1. clean NiSi(010) surface (indexed in Pnma with b as the shortest axis), surface Ni atom (bonded to H and 4 Si, and to Si of the adsorbate; 0.2 Å above the adsorbate-free surface's top heavy atom) beside intact adsorbed SiH4, coverage 0.89 per nm²: r2SCAN on r2SCAN+rVV10 geometries (remark: the thin slab distorts; the surface is metastable, as it has a lower form; at best metastable, as a reacted form is lower) ground-state QTAIM charge of Ni -0.43 e, final-state partial charge on Ni from Bader analysis, including the charge of the core hole -0.04 e
2. pristine NiAl(110), surface Ni atom (bonded to 6 Al and 3 Ni, and to O of the adsorbate; 0.2 Å below the adsorbate-free surface's top heavy atom; one of 2 alike) beside intact adsorbed O3, coverage 1.08 per nm²: r2SCAN on r2SCAN+rVV10 geometries (remark: at best metastable, as a reacted form is lower) ground-state QTAIM charge of Ni -1.32 e, final-state partial charge on Ni from Bader analysis, including the charge of the core hole -0.62 e